{"formula": "Mo2 O8 Ti1 V1", "sg": "Cmmm", "xc": "r2SCAN", "remark": "not the ground state", "E_form [eV per atom]": -2.52}
{"formula": "O6 Pt1 Sr2 Ti1", "sg": "I4/m", "xc": "N12", "E_form [eV per atom]": -2.27}
{"formula": "Na2LiSbSe4", "sg": "I-4", "xc": "r2SCAN", "E_form [eV per atom]": -0.88}
{"formula": "Li5SbO5", "sg": "C2/m", "xc": "LDA", "E_form [eV per atom]": -2.11}
{"formula": "Si4 Ta3 Ti2", "sg": "P2_1/c", "xc": "r2SCAN", "E_form [eV per atom]": -0.69}
{"formula": "RuInO4", "sg": "P21/c", "xc": "MACE-MPA-0 (machine-learned potential)", "E_form [eV per atom]": -1.30}
{"formula": "Cu3 Fe6 Ni2 Pd1", "sg": "P4/mmm", "xc": "HSE06", "remark": "doubtful: it includes the strain energy of another functional's geometry", "E_form [eV per atom]": -0.02}
{"formula": "Ge2 S3 Sn1", "sg": "P-3m1", "xc": "PBEsol", "E_form [eV per atom]": -0.32}
{"formula": "Ge1 Pd3", "sg": "Pmmn", "xc": "BEEF-vdW", "remark": "doubtful: it includes the strain energy of another functional's geometry", "E_form [eV per atom]": -0.29}
{"formula": "Cd1 Pb4 Se5", "sg": "R-3m", "xc": "r2SCAN", "E_form [eV per atom]": -0.67}
{"formula": "Al2 As1 B1 P2", "sg": "P3m1", "xc": "HSE06", "E_form [eV per atom]": -0.38}
{"formula": "Zr5Se4", "sg": "I4/m", "xc": "TM", "E_form [eV per atom]": -1.24}
{"formula": "Be2 Hg3 Se4 Te1", "sg": "R3m", "xc": "PBEsol", "E_form [eV per atom]": -0.25}
{"formula": "Au8 Sn3", "sg": "C2/m", "xc": "MS0", "remark": "doubtful: it includes the strain energy of another functional's geometry", "E_form [eV per atom]": -0.09}
{"formula": "Mg3SnPb2As3Sb3", "sg": "Cm", "xc": "PBEsol", "E_form [eV per atom]": -0.10}
{"formula": "Al1 Ir1 Sr1 Ti1", "sg": "F-43m", "xc": "PBEsol", "E_form [eV per atom]": -0.08}